amorphous SiO2 with a surface Si-CH3 density of 4.1 nm⁻², etch step (*O)3Si(CH3) + HF(g) + NH3(g) → (*O)2SiF(CH3) + *OH + NH3(g) (HF breaking the Si-O back bond, with NH3 as the proton's relay), at the Si that starts bonded to O at 1.62, O at 1.64, O at 1.67 and C at 1.85 Å, whose 1.62 Å bond breaks, 1.45 nm² cell by transition-state theory on HSE06-D3(BJ)//r²SCAN+rVV10 with a CCSD(T) cluster correction (remark: r2SCAN+rVV10 missed its lab check on barriers; may include the release of crowding strain; one patch of a glass that a learned potential made; one site of one small amorphous model; the products lie above the transition state) -> common logarithm of the rate coefficient in s⁻¹ for crossing the barrier from the adsorbed state at 25 °C -0.1, common logarithm of the rate coefficient in s⁻¹ for crossing the barrier from the adsorbed state at 250 °C 4.9, common logarithm of the rate coefficient in s⁻¹ for crossing the barrier from the adsorbed state at 600 °C 7.5
clean Si(001) 2×1, reaction PH3(g) → PH2* + H* (dissociative adsorption) at neighbouring atoms of two dimers in one row (bare Si and bare Si), 2.36 nm² cell by transition-state theory on rev-vdW-DF2//r²SCAN+rVV10 (remark: r2SCAN+rVV10 missed its lab check on barriers; the path was followed in a higher electronic state) -> log10 of the rate coefficient in s⁻¹ for crossing the barrier out of the adsorbed state at 400 °C 10.1, log10 of the rate coefficient in s⁻¹ for crossing the barrier out of the adsorbed state at 600 °C 10.6, log10 of the rate coefficient in s⁻¹ for crossing the barrier out of the adsorbed state at 800 °C 11.0, log10 of the rate coefficient in s⁻¹ for crossing the barrier out of the adsorbed state at 1000 °C 11.3